Relaxed structures from a DFT study of the reaction N-H* + Ti(C5Me5)(OMe)3 → N-Ti(C5Me5)(OMe)2* + MeOH (first ligand exchange) on β-Si3N4(0001) with 6.0 NH2 and 6.0 NH per nm²

They can include metastable forms, forms that only their symmetry keeps from distorting, and reference structures, such as a clean host or a free molecule. Many lattices were held, and may come from another functional. Learned potentials proposed many of the starting structures, and made any amorphous part.

A slab (13 C, 69 H, 69 N, 3 O, 45 Si and 1 Ti atoms), relaxed in r2SCAN+rVV10 with the first 60 atoms held:
200
Lattice="13.1581 0 0 -6.5791 11.3953 0 0 0 30" pbc="T T F"
H 10.907 0.976 6
H 6.859 1.361 6
H 1.971 1.461 6
H 4.328 4.775 6
H 0.28 5.159 6
H 8.55 5.26 6
H -2.251 8.573 6
H 6.859 8.958 6
H 1.971 9.058 6
H 4.546 1.866 6.36
H -0.657 2.727 6.36
H 9.268 3.005 6.359
H -2.033 5.664 6.36
H 5.922 6.525 6.36
H 2.69 6.803 6.359
H 4.546 9.463 6.36
H -0.657 10.323 6.36
H -3.89 10.602 6.359
N 8.772 0 7.197
Si 10.487 0.212 7.197
Si 7.731 1.378 7.197
Si 1.52 2.207 7.197
N -0.203 2.392 7.197
N 4.609 2.426 7.197
N 8.752 2.779 7.197
N 2.193 3.798 7.197
Si 3.908 4.011 7.197
Si 1.152 5.177 7.197
Si 8.099 6.006 7.197
N -1.97 6.225 7.197
N 6.376 6.19 7.197
N 2.173 6.577 7.197
N -4.386 7.597 7.197
Si -2.672 7.809 7.197
Si 7.731 8.975 7.197
Si 1.52 9.804 7.197
N -0.203 9.989 7.197
N 4.609 10.023 7.197
N -4.406 10.375 7.197
N 4.386 0 8.649
N 10.985 1.02 8.649
N 1.97 1.372 8.649
N 6.782 1.406 8.649
Si 5.059 1.591 8.649
Si -1.152 2.42 8.649
Si 9.251 3.586 8.649
N -2.193 3.798 8.649
N 4.406 4.818 8.649
N 0.203 5.205 8.649
N 8.549 5.171 8.649
Si -1.52 5.39 8.649
Si 5.427 6.218 8.649
Si 2.672 7.384 8.649
N 4.386 7.597 8.649
N -2.173 8.617 8.649
N 1.97 8.969 8.649
N 6.782 9.003 8.649
Si 5.059 9.188 8.649
Si -1.152 10.017 8.649
Si -3.908 11.183 8.649
N 8.772 0 10.125
Si 10.492 0.2 10.101
Si 7.738 1.39 10.1
Si 1.505 2.207 10.102
N -0.219 2.391 10.095
N 4.616 2.413 10.094
N 8.761 2.792 10.094
N 2.192 3.798 10.132
Si 3.913 3.998 10.102
Si 1.159 5.189 10.102
Si 8.084 6.006 10.101
N -1.962 6.211 10.095
N 6.36 6.19 10.095
N 2.181 6.59 10.095
N -4.387 7.597 10.131
Si -2.665 7.797 10.101
Si 7.738 8.988 10.101
Si 1.506 9.805 10.102
N -0.219 9.988 10.094
N 4.618 10.01 10.095
N -4.398 10.39 10.095
N 4.388 0.001 11.648
N 10.991 1.001 11.555
N 1.95 1.375 11.558
N 6.796 1.423 11.552
Si 5.078 1.589 11.555
Si -1.163 2.406 11.557
Si 9.246 3.599 11.556
N 10.965 3.796 11.648
N 4.409 4.803 11.556
N 0.215 5.216 11.556
N 8.532 5.173 11.555
Si -1.505 5.382 11.554
Si 5.414 6.208 11.556
Si 2.665 7.401 11.557
N 4.385 7.598 11.649
N -2.168 8.599 11.555
N 1.95 8.972 11.555
N 6.795 9.02 11.556
Si 5.073 9.185 11.557
Si -1.161 10.005 11.555
Si -3.909 11.199 11.556
N -0.16 2.416 12.942
N 4.556 2.454 12.933
N 8.754 2.723 12.938
N -2.018 6.245 12.937
N 6.421 6.222 12.937
N 2.17 6.524 12.937
N -0.161 10.01 12.94
N 4.559 10.047 12.941
N -4.397 10.32 12.939
Si 10.47 0.226 13.015
Si 7.722 1.361 13.019
Si 1.535 2.209 13.019
Si 3.894 4.027 13.017
Si 1.142 5.162 13.019
Si 8.116 6.009 13.014
Si -2.68 7.819 13.014
Si 7.729 8.959 13.014
Si 1.535 9.802 13.023
N 2.19 3.799 13.185
N -4.384 7.597 13.18
N 2.189 11.392 13.165
H 4.144 1.82 13.618
H 9.512 2.666 13.62
H -0.501 3.094 13.625
H -2.445 5.613 13.615
H 2.918 6.495 13.63
H 6.085 6.905 13.617
H 4.112 9.413 13.606
H -3.636 10.27 13.618
H -0.491 10.707 13.61
N 10.899 1.116 14.437
N 6.718 1.292 14.408
N 2.096 1.373 14.429
N 4.342 4.924 14.428
N 0.14 5.094 14.428
N 8.676 5.172 14.418
N -2.223 8.711 14.428
N 6.721 8.895 14.418
N 2.101 8.985 14.43
H 1.784 0.417 14.543
H 8.378 4.211 14.522
H 5.325 5.129 14.547
H -0.532 5.84 14.55
H -1.231 8.892 14.525
H 6.039 9.637 14.509
H 11.887 1.3 14.562
H 6.037 2.02 14.565
H 1.768 8.047 14.606
H 10.488 0.69 15.264
H 7.115 0.913 15.259
H 1.992 1.901 15.286
H 3.926 4.582 15.285
H 0.645 4.906 15.286
H 8.571 5.689 15.282
H -2.611 8.331 15.283
H 7.221 8.74 15.284
H 2.131 9.555 15.269
H 4.384 9.111 16.143
H -1.301 10.599 16.125
H 9.727 2.804 16.304
H 7.991 3.02 16.505
H 5.279 10.581 16.585
O 3.223 10.672 16.792
C 4.426 9.945 16.854
H 5.164 0.755 16.965
C 8.95 3.063 17.029
C -0.972 11.149 17.013
O 0.43 11.217 17.039
H 11.501 1.68 17.124
H 9.116 4.109 17.32
H 2.306 8.164 17.78
H 0.587 8.605 17.782
H 6.257 2.645 17.852
H 4.594 9.542 17.863
H -1.349 10.642 17.911
Ti 1.968 11.256 18.001
C 11.496 1.617 18.215
C 8.968 2.171 18.226
C 1.481 8.513 18.416
H 12.12 0.77 18.507
H -1.178 2.526 18.592
C 10.11 1.502 18.756
C 6.481 2.435 18.901
O 1.802 9.736 19.047
C 7.853 1.875 19.065
H 1.287 7.753 19.181
H 5.711 1.757 19.277
H 6.38 3.379 19.449
C 9.695 0.77 19.897
C 8.298 1.001 20.089
H 4.927 11.087 20.323
C 3.955 11.299 20.774
H 6.416 0.544 21.02
H 3.458 10.345 20.968
C 7.487 0.411 21.191
H 1.102 10.735 21.286
H 10.719 0.386 21.741
H 7.728 0.881 22.151

A slab (12 C, 65 H, 69 N, 2 O, 45 Si and 1 Ti atoms), relaxed in r2SCAN+rVV10 with the first 60 atoms held:
194
Lattice="13.1581 0 0 -6.5791 11.3953 0 0 0 30" pbc="T T F"
H 10.907 0.976 6
H 6.859 1.361 6
H 1.971 1.461 6
H 4.328 4.775 6
H 0.28 5.159 6
H 8.55 5.26 6
H -2.251 8.573 6
H 6.859 8.958 6
H 1.971 9.058 6
H 4.546 1.866 6.36
H -0.657 2.727 6.36
H 9.269 3.005 6.359
H -2.033 5.664 6.36
H 5.922 6.525 6.36
H 2.689 6.803 6.359
H 4.546 9.463 6.36
H -0.657 10.323 6.36
H -3.89 10.602 6.359
N 8.772 0 7.197
Si 10.487 0.212 7.197
Si 7.731 1.379 7.197
Si 1.52 2.207 7.197
N -0.203 2.392 7.197
N 4.609 2.426 7.197
N 8.752 2.779 7.197
N 2.193 3.798 7.197
Si 3.908 4.011 7.197
Si 1.152 5.177 7.197
Si 8.099 6.006 7.197
N -1.97 6.225 7.197
N 6.376 6.191 7.197
N 2.173 6.577 7.197
N -4.386 7.597 7.197
Si -2.672 7.809 7.197
Si 7.731 8.975 7.197
Si 1.52 9.804 7.197
N -0.203 9.989 7.197
N 4.609 10.023 7.197
N -4.406 10.375 7.197
N 4.386 0 8.649
N 10.985 1.02 8.649
N 1.97 1.372 8.649
N 6.783 1.406 8.649
Si 5.059 1.591 8.649
Si -1.152 2.42 8.649
Si 9.251 3.586 8.649
N -2.193 3.799 8.649
N 4.406 4.818 8.649
N 0.203 5.205 8.649
N 8.549 5.171 8.649
Si -1.52 5.389 8.649
Si 5.427 6.218 8.649
Si 2.672 7.384 8.649
N 4.386 7.597 8.649
N -2.173 8.617 8.649
N 1.97 8.969 8.649
N 6.782 9.003 8.649
Si 5.059 9.188 8.649
Si -1.152 10.017 8.649
Si -3.908 11.183 8.649
Si 10.49 0.198 10.098
Si 7.74 1.388 10.097
Si 1.506 2.209 10.099
N -0.218 2.391 10.092
N 4.613 2.414 10.09
N 8.762 2.791 10.092
N 2.191 3.801 10.13
Si 3.912 3.998 10.098
Si 1.159 5.193 10.098
Si 8.085 6.007 10.101
N -1.965 6.211 10.093
N 6.358 6.191 10.097
N 2.18 6.595 10.101
N -4.388 7.598 10.131
Si -2.665 7.798 10.103
Si 7.737 8.987 10.099
Si 1.507 9.799 10.116
N -0.217 9.982 10.097
N 4.613 10.006 10.096
N -4.399 10.388 10.091
N 2.192 11.391 10.125
N 10.988 1 11.548
N 1.956 1.373 11.549
N 6.793 1.43 11.541
Si 5.077 1.584 11.546
N 0.213 5.223 11.547
Si -3.903 11.199 11.546
Si -1.164 2.402 11.552
Si 9.247 3.6 11.554
N -2.192 3.795 11.646
N 4.406 4.802 11.555
N 8.529 5.174 11.555
Si -1.508 5.383 11.552
Si 5.412 6.207 11.556
Si 2.655 7.401 11.572
N -2.169 8.598 11.557
N 1.945 8.973 11.589
N 6.79 9.019 11.554
Si 5.068 9.182 11.559
Si -1.157 10 11.562
N -2.187 11.392 11.639
N 4.379 7.593 11.662
N -0.159 2.402 12.932
N 4.55 2.445 12.922
N 8.75 2.732 12.936
N -2.023 6.248 12.933
N 6.418 6.224 12.941
N 4.552 10.051 12.939
N -4.39 10.324 12.928
Si 10.461 0.231 13.008
Si 7.711 1.372 13.008
Si 1.535 2.199 13.011
Si 3.89 4.01 13.005
Si 1.129 5.148 13.01
Si 8.116 6.01 13.015
N 2.167 6.519 12.966
Si -2.678 7.824 13.022
Si 7.736 8.967 13.003
N -0.167 10.006 12.951
N 8.759 0.014 13.145
Si 1.528 9.815 13.07
N 2.186 3.793 13.178
N -4.388 7.598 13.176
H 4.153 1.808 13.614
H 9.513 2.665 13.612
H -0.496 3.092 13.607
H -2.445 5.615 13.614
H 2.963 6.395 13.596
H 6.085 6.913 13.616
H 4.166 9.429 13.648
H -3.624 10.26 13.601
H -0.53 10.65 13.654
N 10.907 1.121 14.418
N 6.697 1.31 14.392
N 2.101 1.368 14.422
N 4.34 4.905 14.419
N 0.081 5.015 14.374
N 8.669 5.174 14.426
N -2.266 8.715 14.44
N 6.744 8.944 14.421
H 1.794 0.41 14.535
H 8.361 4.215 14.532
H 5.325 5.117 14.519
H -0.572 5.771 14.532
H 2.007 8.059 14.505
H 6.113 9.731 14.517
H 11.89 1.312 14.556
H 6.05 2.067 14.556
N 2.007 9.077 14.575
H -1.301 8.935 14.657
H 10.455 0.756 15.248
H 7.162 0.982 15.229
H 0.541 4.738 15.229
H 1.995 1.894 15.28
H 3.958 4.526 15.277
H 8.56 5.698 15.285
H -2.759 8.414 15.27
H 7.27 8.791 15.273
H 3.977 7.075 15.618
H 1.982 6.183 16.019
H 5.005 8.442 15.997
H -1.876 11.127 15.982
H 8.981 2.222 16.294
Ti 1.637 9.828 16.341
O -0.188 10.013 16.295
O 8.682 0.2 16.368
C 4.352 7.69 16.438
H 0.384 6.554 16.667
C -1.182 10.862 16.79
C 1.444 6.479 16.922
C 8.896 1.414 17.031
H 4.98 7.039 17.063
H 4.828 10.793 17.061
H 5.823 0.4 17.189
C 3.262 8.3 17.245
C 1.968 7.76 17.466
H 9.821 1.39 17.62
H -1.753 10.375 17.593
H 8.063 1.647 17.708
H 1.548 5.667 17.654
C 3.368 9.499 17.994
C 4.592 10.355 18.038
H -0.792 8.101 18.107
H 5.463 9.762 18.338
C 1.277 8.617 18.362
C 2.138 9.696 18.688
H 4.492 11.173 18.754
C -0.092 8.377 18.901
H -0.487 9.263 19.402
H 0.847 11.289 19.37
H -0.084 7.56 19.633
C 1.793 10.802 19.632
H 9.142 0.178 19.654
H 1.68 10.418 20.653

A slab (12 C, 65 H, 69 N, 2 O, 45 Si and 1 Ti atoms), relaxed in r2SCAN+rVV10 with the first 60 atoms held:
194
Lattice="13.1581 0 0 -6.5791 11.3953 0 0 0 30" pbc="T T F"
H 10.907 0.976 6
H 6.859 1.361 6
H 1.971 1.461 6
H 4.328 4.775 6
H 0.28 5.159 6
H 8.55 5.26 6
H -2.251 8.573 6
H 6.859 8.958 6
H 1.971 9.058 6
H 4.546 1.866 6.36
H -0.657 2.727 6.36
H 9.269 3.005 6.359
H -2.033 5.664 6.36
H 5.922 6.525 6.36
H 2.689 6.803 6.359
H 4.546 9.463 6.36
H -0.657 10.323 6.36
H -3.89 10.602 6.359
N 8.772 0 7.197
Si 10.487 0.212 7.197
Si 7.731 1.379 7.197
Si 1.52 2.207 7.197
N -0.203 2.392 7.197
N 4.609 2.426 7.197
N 8.752 2.779 7.197
N 2.193 3.798 7.197
Si 3.908 4.011 7.197
Si 1.152 5.177 7.197
Si 8.099 6.006 7.197
N -1.97 6.225 7.197
N 6.376 6.191 7.197
N 2.173 6.577 7.197
N -4.386 7.597 7.197
Si -2.672 7.809 7.197
Si 7.731 8.975 7.197
Si 1.52 9.804 7.197
N -0.203 9.989 7.197
N 4.609 10.023 7.197
N -4.406 10.375 7.197
N 4.386 0 8.649
N 10.985 1.02 8.649
N 1.97 1.372 8.649
N 6.783 1.406 8.649
Si 5.059 1.591 8.649
Si -1.152 2.42 8.649
Si 9.251 3.586 8.649
N -2.193 3.799 8.649
N 4.406 4.818 8.649
N 0.203 5.205 8.649
N 8.549 5.171 8.649
Si -1.52 5.389 8.649
Si 5.427 6.218 8.649
Si 2.672 7.384 8.649
N 4.386 7.597 8.649
N -2.173 8.617 8.649
N 1.97 8.969 8.649
N 6.782 9.003 8.649
Si 5.059 9.188 8.649
Si -1.152 10.017 8.649
Si -3.908 11.183 8.649
Si 10.491 0.199 10.099
Si 7.741 1.389 10.097
Si 1.505 2.208 10.1
N -0.218 2.391 10.092
N 4.61 2.412 10.087
N 8.763 2.791 10.091
N 2.191 3.801 10.132
Si 3.911 3.997 10.097
Si 1.159 5.194 10.102
Si 8.085 6.007 10.1
N -1.962 6.211 10.094
N 6.36 6.191 10.094
N 2.179 6.598 10.101
N -4.387 7.598 10.131
Si -2.665 7.797 10.102
Si 7.735 8.988 10.101
Si 1.507 9.8 10.118
N -0.218 9.982 10.096
N 4.613 10.006 10.096
N -4.402 10.389 10.093
N 2.193 11.392 10.126
N 10.991 0.999 11.549
N 6.791 1.432 11.538
Si 5.074 1.579 11.541
N 4.409 4.801 11.55
N 1.952 1.375 11.553
Si -1.163 2.402 11.552
Si 9.25 3.601 11.551
N -2.189 3.796 11.644
N 0.218 5.228 11.558
N 8.534 5.175 11.552
Si -1.504 5.383 11.554
Si 5.413 6.207 11.552
Si 2.658 7.405 11.571
N -2.168 8.596 11.557
N 1.941 8.975 11.595
N 6.789 9.018 11.557
Si 5.066 9.183 11.559
Si -1.161 10.002 11.557
Si -3.911 11.198 11.552
N -2.194 11.389 11.638
N 4.38 7.594 11.657
N -0.153 2.418 12.93
N 4.536 2.438 12.909
N 8.753 2.733 12.932
N -2.026 6.242 12.936
N 6.424 6.224 12.93
N -0.173 10.02 12.947
N 4.542 10.05 12.938
N -4.401 10.32 12.936
Si 10.46 0.236 13.014
Si 7.711 1.378 13.006
Si 1.539 2.209 13.014
Si 3.899 4.011 13.001
Si 1.141 5.159 13.021
Si 8.118 6.008 13.013
N 2.179 6.525 12.964
Si -2.679 7.819 13.018
Si 7.725 8.959 13.012
Si 1.52 9.821 13.076
N 8.756 0.019 13.152
N 2.194 3.802 13.19
N -4.387 7.597 13.182
H 4.141 1.805 13.604
H 9.518 2.66 13.608
H -0.499 3.096 13.61
H -2.466 5.608 13.605
H 2.97 6.42 13.602
H 6.084 6.9 13.615
H 4.16 9.428 13.648
H -3.635 10.259 13.609
H -0.535 10.678 13.637
N 10.92 1.13 14.412
N 6.686 1.344 14.375
N 2.098 1.367 14.422
N 4.397 4.883 14.404
N 0.108 5.059 14.401
N 8.672 5.171 14.421
N -2.243 8.709 14.431
N 6.718 8.904 14.423
H 1.779 0.412 14.527
H 11.907 1.317 14.527
H 6.03 2.093 14.534
H 8.374 4.209 14.528
H 5.389 5.068 14.487
H -0.596 5.772 14.527
H 1.947 8.069 14.522
H 6.07 9.674 14.539
H -1.268 8.93 14.592
N 1.962 9.086 14.595
H 7.038 0.914 15.215
H 10.49 0.751 15.251
H 1.991 1.888 15.282
H 4.012 4.526 15.268
H 0.53 4.763 15.269
H 8.576 5.692 15.283
H -2.688 8.373 15.276
H 7.234 8.734 15.278
H -1.92 11.291 15.735
H 1.962 6.275 15.807
H 3.611 6.882 15.762
H 8.749 2.19 16.135
O -0.154 10.391 16.24
Ti 1.587 9.896 16.347
O 8.948 0.167 16.394
C 2.778 6.651 16.427
H -0.198 6.959 16.441
H 4.939 8.454 16.449
C -1.403 10.888 16.614
C 8.772 1.446 16.941
H -2.03 10.096 17.046
H 3.106 5.829 17.079
C 2.37 7.818 17.243
H 4.943 10.051 17.197
H 5.278 0.293 17.36
C 4.686 8.999 17.361
H 7.828 1.518 17.501
C -0.143 7.246 17.495
H 9.595 1.704 17.618
H -1.056 7.797 17.731
C 3.242 8.84 17.707
C 1.077 8.063 17.772
H -0.154 6.323 18.088
H 5.335 8.627 18.164
C 1.158 9.221 18.598
C 2.496 9.689 18.566
H 3.895 11.291 18.846
H -0.92 9.466 19.098
H 0.052 10.917 19.342
C 0.062 9.825 19.41
C 3.046 10.828 19.353
H 8.877 0.207 19.537
H 3.399 10.479 20.331
H 0.181 9.572 20.47

A slab (12 C, 65 H, 69 N, 2 O, 45 Si and 1 Ti atoms), relaxed in r2SCAN+rVV10 with the first 60 atoms held:
194
Lattice="13.1581 0 0 -6.5791 11.3953 0 0 0 30" pbc="T T F"
H 10.907 0.976 6
H 6.859 1.361 6
H 1.971 1.461 6
H 4.328 4.775 6
H 0.28 5.159 6
H 8.55 5.26 6
H -2.251 8.573 6
H 6.859 8.958 6
H 1.971 9.058 6
H 4.546 1.866 6.36
H -0.657 2.727 6.36
H 9.269 3.005 6.359
H -2.033 5.664 6.36
H 5.922 6.525 6.36
H 2.689 6.803 6.359
H 4.546 9.463 6.36
H -0.657 10.323 6.36
H -3.89 10.602 6.359
N 8.772 0 7.197
Si 10.487 0.212 7.197
Si 7.731 1.379 7.197
Si 1.52 2.207 7.197
N -0.203 2.392 7.197
N 4.609 2.426 7.197
N 8.752 2.779 7.197
N 2.193 3.798 7.197
Si 3.908 4.011 7.197
Si 1.152 5.177 7.197
Si 8.099 6.006 7.197
N -1.97 6.225 7.197
N 6.376 6.191 7.197
N 2.173 6.577 7.197
N -4.386 7.597 7.197
Si -2.672 7.809 7.197
Si 7.731 8.975 7.197
Si 1.52 9.804 7.197
N -0.203 9.989 7.197
N 4.609 10.023 7.197
N -4.406 10.375 7.197
N 4.386 0 8.649
N 10.985 1.02 8.649
N 1.97 1.372 8.649
N 6.783 1.406 8.649
Si 5.059 1.591 8.649
Si -1.152 2.42 8.649
Si 9.251 3.586 8.649
N -2.193 3.799 8.649
N 4.406 4.818 8.649
N 0.203 5.205 8.649
N 8.549 5.171 8.649
Si -1.52 5.389 8.649
Si 5.427 6.218 8.649
Si 2.672 7.384 8.649
N 4.386 7.597 8.649
N -2.173 8.617 8.649
N 1.97 8.969 8.649
N 6.782 9.003 8.649
Si 5.059 9.188 8.649
Si -1.152 10.017 8.649
Si -3.908 11.183 8.649
Si 10.49 0.198 10.097
Si 7.741 1.388 10.097
Si 1.505 2.209 10.099
N -0.218 2.391 10.092
N 4.612 2.413 10.09
N 8.762 2.791 10.092
N 2.191 3.8 10.13
Si 3.912 3.998 10.098
Si 1.159 5.193 10.099
Si 8.085 6.007 10.101
N -1.965 6.211 10.093
N 6.358 6.191 10.097
N 2.181 6.595 10.101
N 8.77 7.597 10.131
Si -2.665 7.798 10.103
Si 7.737 8.987 10.099
Si 1.508 9.799 10.116
N -0.217 9.981 10.097
N 4.614 10.006 10.095
N -4.399 10.387 10.091
N 2.192 11.391 10.124
N 10.988 1 11.547
N 1.955 1.373 11.549
N 6.792 1.429 11.541
Si 5.077 1.582 11.545
N 0.213 5.223 11.548
Si -3.903 11.198 11.546
Si -1.164 2.403 11.552
Si 9.246 3.6 11.555
N -2.192 3.796 11.646
N 4.407 4.801 11.555
N 8.528 5.174 11.556
Si -1.508 5.384 11.553
Si 5.412 6.207 11.556
Si 2.656 7.402 11.572
N -2.169 8.598 11.558
N 1.945 8.973 11.589
N 6.791 9.019 11.554
Si 5.068 9.182 11.558
Si -1.157 9.999 11.562
N -2.187 11.391 11.638
N 4.379 7.593 11.661
N -0.159 2.403 12.932
N 4.548 2.441 12.921
N 8.749 2.732 12.937
N -2.024 6.249 12.934
N 6.417 6.225 12.941
N 4.551 10.05 12.937
N -4.389 10.323 12.928
Si 10.46 0.231 13.007
Si 7.71 1.371 13.009
Si 1.534 2.199 13.011
Si 3.89 4.008 13.004
Si 1.131 5.149 13.011
Si 8.115 6.01 13.016
N 2.169 6.518 12.966
Si -2.678 7.824 13.023
Si 7.736 8.967 13.004
N -0.166 10.005 12.951
N 8.759 0.014 13.145
Si 1.528 9.815 13.07
N 2.186 3.792 13.178
N 8.77 7.598 13.178
H 4.149 1.805 13.611
H 9.512 2.666 13.613
H -0.496 3.094 13.607
H -2.444 5.615 13.615
H 2.964 6.397 13.598
H 6.083 6.914 13.617
H 4.16 9.429 13.644
H -3.623 10.259 13.6
H -0.53 10.649 13.655
N 10.91 1.12 14.416
N 6.696 1.309 14.392
N 2.1 1.365 14.42
N 4.345 4.894 14.42
N 0.084 5.019 14.377
N 8.667 5.174 14.426
N -2.266 8.716 14.44
N 6.743 8.948 14.42
H 1.796 0.406 14.529
H 8.359 4.215 14.532
H 5.332 5.109 14.511
H -0.568 5.776 14.535
H 2.01 8.059 14.504
H 6.116 9.739 14.517
H 11.893 1.311 14.552
H 6.046 2.064 14.554
N 2.01 9.077 14.574
H -1.302 8.934 14.659
H 10.461 0.755 15.247
H 7.158 0.983 15.231
H 0.544 4.74 15.231
H 1.993 1.887 15.281
H 3.978 4.497 15.277
H 8.561 5.697 15.286
H -2.764 8.42 15.27
H 7.261 8.787 15.275
H 3.93 6.938 15.667
H 4.903 8.386 15.823
H -1.845 11.141 15.993
H 1.951 6.152 16.076
H 8.969 2.224 16.281
Ti 1.647 9.826 16.343
O -0.181 9.991 16.306
O 8.677 0.201 16.369
C 4.328 7.653 16.388
H 0.353 6.619 16.656
C -1.171 10.843 16.807
C 8.92 1.415 17.021
C 1.399 6.499 16.951
H 5.041 7.104 17.021
H 4.861 10.749 16.962
H 5.841 0.362 17.241
C 3.269 8.282 17.22
C 1.97 7.768 17.477
H 9.874 1.394 17.564
H -1.764 10.343 17.585
H 8.121 1.647 17.737
H 1.435 5.706 17.71
C 3.413 9.486 17.955
C 4.652 10.322 17.95
H -0.757 8.143 18.186
H 5.523 9.718 18.224
C 1.319 8.643 18.387
C 2.209 9.708 18.683
H 4.589 11.147 18.662
C -0.039 8.427 18.961
H 0.955 11.301 19.428
H -0.417 9.326 19.453
H 9.262 0.203 19.6
C 1.918 10.822 19.635
H -0.024 7.624 19.707
H 1.872 10.449 20.665

A slab (12 C, 65 H, 69 N, 2 O, 45 Si and 1 Ti atoms), relaxed in r2SCAN+rVV10 with the first 60 atoms held:
194
Lattice="13.1581 0 0 -6.5791 11.3953 0 0 0 30" pbc="T T F"
H 10.907 0.976 6
H 6.859 1.361 6
H 1.971 1.461 6
H 4.328 4.775 6
H 0.28 5.159 6
H 8.55 5.26 6
H -2.251 8.573 6
H 6.859 8.958 6
H 1.971 9.058 6
H 4.546 1.866 6.36
H -0.657 2.727 6.36
H 9.268 3.005 6.359
H -2.033 5.664 6.36
H 5.922 6.525 6.36
H 2.69 6.803 6.359
H 4.546 9.463 6.36
H -0.657 10.323 6.36
H -3.89 10.602 6.359
N 8.772 0 7.197
Si 10.487 0.212 7.197
Si 7.731 1.378 7.197
Si 1.52 2.207 7.197
N -0.203 2.392 7.197
N 4.609 2.426 7.197
N 8.752 2.779 7.197
N 2.193 3.798 7.197
Si 3.908 4.011 7.197
Si 1.152 5.177 7.197
Si 8.099 6.006 7.197
N -1.97 6.225 7.197
N 6.376 6.19 7.197
N 2.173 6.577 7.197
N -4.386 7.597 7.197
Si -2.672 7.809 7.197
Si 7.731 8.975 7.197
Si 1.52 9.804 7.197
N -0.203 9.989 7.197
N 4.609 10.023 7.197
N -4.406 10.375 7.197
N 4.386 0 8.649
N 10.985 1.02 8.649
N 1.97 1.372 8.649
N 6.782 1.406 8.649
Si 5.059 1.591 8.649
Si -1.152 2.42 8.649
Si 9.251 3.586 8.649
N -2.193 3.798 8.649
N 4.406 4.818 8.649
N 0.203 5.205 8.649
N 8.549 5.171 8.649
Si -1.52 5.39 8.649
Si 5.427 6.218 8.649
Si 2.672 7.384 8.649
N 4.386 7.597 8.649
N -2.173 8.617 8.649
N 1.97 8.969 8.649
N 6.782 9.003 8.649
Si 5.059 9.188 8.649
Si -1.152 10.017 8.649
Si -3.908 11.183 8.649
N 8.776 0.001 10.125
Si 10.498 0.204 10.117
Si 7.742 1.388 10.098
Si 1.502 2.207 10.098
N -0.223 2.388 10.101
N 4.617 2.414 10.093
N 8.765 2.79 10.096
N 2.192 3.796 10.129
Si 3.913 3.998 10.099
Si 1.161 5.188 10.099
Si 8.086 6.005 10.1
N -1.962 6.21 10.097
N 6.362 6.19 10.092
N 2.184 6.586 10.09
N -4.386 7.595 10.131
Si -2.665 7.797 10.101
Si 7.738 8.986 10.103
Si 1.506 9.807 10.098
N -0.219 9.992 10.092
N 4.623 10.014 10.098
N -4.397 10.387 10.093
N 1.949 1.372 11.547
N 6.798 1.418 11.548
Si 5.412 6.213 11.547
Si 2.67 7.404 11.547
N 1.945 8.966 11.541
N 4.387 0.004 11.646
N 10.995 0.996 11.59
Si 5.081 1.59 11.552
Si -1.159 2.397 11.572
Si 9.252 3.596 11.558
N 4.411 4.806 11.55
N 0.217 5.214 11.555
N 8.533 5.17 11.554
Si -1.503 5.382 11.556
N 4.387 7.603 11.64
N -2.166 8.598 11.556
N 6.797 9.015 11.558
Si 5.077 9.191 11.562
Si -1.163 10.008 11.554
Si -3.909 11.197 11.553
N -2.186 3.793 11.661
N 4.578 2.46 12.932
N 8.759 2.714 12.937
N -2.019 6.245 12.941
N 6.415 6.227 12.929
N 2.186 6.517 12.923
N -0.163 10.013 12.935
N -4.4 10.318 12.934
Si 7.728 1.347 13.008
Si 1.555 2.204 13.01
N -0.151 2.417 12.967
Si 3.907 4.028 13.011
Si 1.16 5.162 13.005
Si 8.107 6.014 13.004
Si -2.682 7.822 13.016
Si 7.723 8.962 13.023
Si 1.534 9.791 13.008
N 4.576 10.045 12.951
Si 10.473 0.213 13.071
N 2.187 11.377 13.146
N 2.201 3.796 13.179
N -4.385 7.594 13.178
H 4.149 1.823 13.606
H 9.49 2.692 13.647
H -0.441 3.17 13.595
H -2.449 5.612 13.616
H 2.934 6.493 13.616
H 6.086 6.921 13.603
H -3.641 10.272 13.615
H -0.487 10.705 13.612
H 4.207 9.41 13.658
N 6.735 1.296 14.418
N 2.196 1.362 14.374
N 4.344 4.931 14.425
N 0.16 5.104 14.419
N 8.629 5.166 14.42
N -2.234 8.718 14.427
N 2.086 8.942 14.394
N 6.745 8.872 14.44
H 1.864 0.422 14.536
H 11.756 1.511 14.498
H 8.268 4.225 14.521
H 5.328 5.138 14.541
H -0.516 5.852 14.521
H -1.25 8.928 14.536
N 10.876 0.997 14.575
H 6.08 2.054 14.551
H 1.749 8.005 14.557
H 6.073 9.595 14.666
H 7.281 1.097 15.249
H 2.21 1.903 15.226
H 2.135 9.508 15.231
H 3.939 4.571 15.28
H 0.678 4.96 15.277
H 8.506 5.698 15.273
H -2.639 8.367 15.285
H 7.248 8.579 15.268
H -1.552 3.707 15.658
H 4.388 7.991 15.916
H 0.225 2.404 15.999
H 9.912 3.905 16.061
Ti 10.405 0.288 16.333
O 4.557 10.002 16.258
H 0.143 10.509 16.274
O 2.055 11.228 16.363
C 10.896 3.711 16.487
H 0.741 0.857 16.672
C 4.338 8.71 16.744
C 0.252 1.805 16.912
C 0.892 10.81 17.018
H 7.973 2.551 17.141
H -2.006 4.571 17.123
H 3.347 8.616 17.214
C 10.925 2.448 17.272
C 12.044 1.594 17.46
H 5.097 8.436 17.489
H 7.042 0.22 17.627
H 0.889 2.329 17.637
H 1.093 9.953 17.674
C 9.844 1.925 18.026
H 6.568 10.423 18.024
C 8.493 2.557 18.106
C 11.658 0.544 18.334
H 8.579 3.605 18.414
C 10.296 0.743 18.683
H 7.85 2.056 18.832
C 5.975 10.858 18.834
H 5.407 10.051 19.301
H 2.976 10.204 19.299
H 8.466 0.148 19.65
H -6.484 11.246 19.584
C 2.938 11.256 19.603
H 3.341 11.306 20.622
